First-principles data

Compound; Space group; Theory; Remark; Net magnetic moment [μB/atom]
Mg₇Co₂O₉; #12; DFT-HSE06; -; 0.0
PdAg; #166; DFT-r2SCAN; -; 0.0
MgSc₂Si₂O₈; #14; DFT-r2SCAN; -; 0.0
K₃Pd₈Hg; #166; DFT-r2SCAN; the magnetic order is undecided; 0.1
CaZrSb₂; #166; DFT-r2SCAN; -; 0.0
W₃Tc₇CoSi₅; #160; DFT-r2SCAN; -; 0.0
chalcopyrite CuFeS₂; -; r2SCANh; -; 0.0
GeMo₂O₆; #60; DFT-r2SCAN; -; 0.0
CsGa4O(OH)3F8; Pm; DFT-r2SCAN; -; 0.0
Ag14In7Ga6IrO28; P-3; r2SCANh; -; 0.0
Y₃Zr₂Sn₃; #193; DFT-r2SCAN; -; 0.0
MgZn₃O₄; #186; DFT-r2SCAN; -; 0.0